Compound & Symmetry & System & Theory & Result \\
\hline
Sc2Ti4Ga3C3 & C2/c & - & r²SCAN & volume 14.4 Å³ per atom \\
monoclinic Mg$_{2}$NiWO$_{6}$ & P2$_{1}$/c & - & r2SCAN+U & electron effective mass 4.40 electron masses \\
SrRhPtGa2 & P4/nmm & - & r²SCAN & width of hyperbolic range 0.00 eV; mean interband ε2 from 800 to 2500 nm 33 \\
trigonal PdRu$_{2}$O$_{6}$ & P321 & 99Ru Mössbauer resonance & r²SCAN & mean isomer shift against Ru metal -0.21 mm/s \\
triclinic BaCoRuO$_{5}$ & P$\bar{1}$ & - & r²SCAN & mean spins with what they induce (Co) 3.45 μB \\
orthorhombic Sc$_{3}$Hf$_{2}$Zn$_{3}$ & Immm & - & r²SCAN & interband ε2 (0.5 eV) 65; interband ε2 (0.75 eV) 35; interband ε2 (1 eV) 27; interband ε2 (1.25 eV) 24; interband ε2 (1.5 eV) 22; interband ε2 (2 eV) 18 \\
tetragonal V$_{5}$S$_{4}$ & I4/m & - & HSE06 & electron effective mass 1.20 electron masses \\
monoclinic YPuNBr$_{3}$ & C2/m & - & r2SCAN+rVV10 & hole mass (along b) 27 m_e \\
tetragonal LaMg$_{2}$Si$_{2}$ & I4/mmm & - & r²SCAN & unscreened plasma energy of free electrons 4.66 eV; least unscreened plasma energy over polarisations 3.28 eV; lowest plasmon 13.51 eV; sunlight absorbed by an opaque piece 46 %; daylight through a 10 nm film 26 %; width of hyperbolic range 0.00 eV \\
Sc4As3Te & Cmmm & - & r²SCAN & elastic constant (C11) 159 GPa; elastic constant (C12) 31.1 GPa; elastic constant (C13) 66.7 GPa; elastic constant (C22) 198 GPa; elastic constant (C23) 31.2 GPa; elastic constant (C33) 160 GPa \\
monoclinic Ca$_{2}$PdGe & P2$_{1}$/m & - & r²SCAN & interband ε2 (3 eV) 9.1; interband ε2 (5 eV) 4.9 \\
rhombohedral BaCo$_{3}$(CO$_{3}$)$_{4}$ & R3 & - & r2SCAN+U & electron effective mass 46.00 electron masses \\
hexagonal Y$_{2}$Ni$_{3}$Si & P6$_{3}$/mmc & - & r²SCAN & states at the Fermi level per eV per atom of its element (Y 4d) 0.45; states at the Fermi level per eV per atom of its element (Ni 3d) 0.47; states at the Fermi level per eV per atom of its element (Si 3p) 0.37 \\
rhombohedral ZnRhF$_{6}$ & R$\bar{3}$ & - & HSE06 & calculated band gap 2.19 eV \\
monoclinic Hf$_{2}$ZrS$_{6}$ & C2/m & - & r2SCAN+rVV10 & mean Bader basin volume (Hf) 12.0 Å³; mean Bader basin volume (Zr) 12.2 Å³; mean Bader basin volume (S) 28.6 Å³ \\
orthorhombic LaAu$_{5}$Al$_{2}$ & Immm & - & r²SCAN & resistivity times mean free path along worst axis 18.6 ×10⁻¹⁶ Ω m² \\